Calculated properties

formula & case & theory & remark & oxygen-17 quadrupolar coupling C_Q [MHz] \\
\hline
amorphous InGaZnO$_4$ with a low mass density of 5.53 g cm⁻³ & O atom (bonded to 2 In and 2 Ga; 2.74 Å from the defect) at interstitial H (charge +1; as a hydroxyl; nearest metals In at 2.6 Å, In at 2.6 Å, Zn at 2.8 Å, Ga at 3.0 Å and Ga at 3.0 Å) & HSE06 on r²SCAN geometries & such values missed their lab check; a learned potential made the glass; the sign means little, as η is near 1 & -2.53 \\